Calculated properties

At the PBE level, monoclinic MnFe2Co (space group C2/m) (ε_[100] = -3.6%, uniaxial) (remark: doubtful) shows an energy relative to the unstrained cell of 12.81 meV/atom.
According to GFN1-xTB (tight binding), Al2GaP2As (space group P3m1) (-1.5% biaxial strain in the (10-10) plane) has an energy relative to the unstrained cell of 4.066 meV/atom and a mean in-plane stress, positive in tension of -2.042 GPa.